1. amorphous oxide with a metal composition of In:Ga:Zn = 3:1:1, In atom (with a share of the trapped electrons; neighbours O at 2.12, 2.23, 2.25 and 2.28 Å; H at 2.03 Å; nearest metal Ga at 2.76 Å; 1.98 Å from the defect) at an O vacancy with one H 2.8 Å away (charge -1; as H on metal; the missing O was bonded to 3 In and 1 Ga; the metals nearest to the vacant site are Ga at 1.4 Å, In at 2.0 Å, In at 2.5 Å, In at 3.6 Å and Ga at 3.9 Å): HSE06 ΔSCF on r²SCAN geometries (remark: not checked against measurements; a learned potential made the glass; metals trap two of the electrons, and in HSE06 such forms are almost never as stable as charge +1; without the cell's charged background, about 0.2 eV higher per unit of positive charge) ΔBE(In 3d) relative to the In mean in the defect-free film -0.24 eV
2. amorphous In-Ga oxide (In:Ga = 1:5), metal with a share of the trapped electrons at an O vacancy holding one H (charge -1; with two electrons trapped on metals): r²SCAN ΔSCF (remark: not checked against measurements; a learned potential made the glass; without the cell's charged background, about 0.2 eV higher per unit of positive charge; some sites may ionize in a larger cell; some sites include a lasting rearrangement of the glass; most sites are probably less stable than at charge +1) In 3d XPS binding-energy shift from the element's average in the defect-free film (mean over 13 In-occupied sites) -0.50 eV, minimum In 3d core-level binding-energy shift over 13 In sites (relative to the In mean in the defect-free film) -1.06 eV, highest In 3d core-level shift among 13 In sites, relative to the mean In 3d binding energy of the defect-free film 0.02 eV
3. amorphous In3GaZn2O8 capped with amorphous HfO2, In atom (bonded to 6 O at 2.03 to 2.36 Å; bonded to the added O; 0.9 Å into the amorphous In3GaZn2O8 from the interface) at interstitial O (charge -2; 0.7 Å into the amorphous HfO2 from the interface) in a stack: HSE06 ΔSCF (remark: atoms' shifts narrowly missed their lab check; one small model of the interface; includes a wider rearrangement of the stack) In 3d CLS vs. mean BE inside defect-free a-In3GaZn2O8 -0.90 eV
4. amorphous indium zinc oxide with an atomic In:Zn ratio of 1:1, In atom (with a share of the trapped electrons; neighbours O at 2.18, 2.23, 2.25 and 2.60 Å; nearest metal In at 3.07 Å; 1.58 Å from the defect) at an O vacancy with one H 2.2 Å away (charge -1; as H on metal; the missing O was bonded to 2 In and 1 Zn; the metals nearest to the vacant site are In at 1.6 Å, In at 1.8 Å, Zn at 2.3 Å, In at 3.2 Å and In at 3.3 Å): LAK ΔSCF on r²SCAN geometries (remark: not checked against measurements; a learned potential made the glass; the structure isn't a minimum in HSE06; it may ionize in a larger cell; metals trap two of the electrons, and in HSE06 such forms are almost never as stable as charge +1; without the cell's charged background, about 0.2 eV higher per unit of positive charge) ΔBE(In 3d) relative to the In mean in the defect-free film -0.25 eV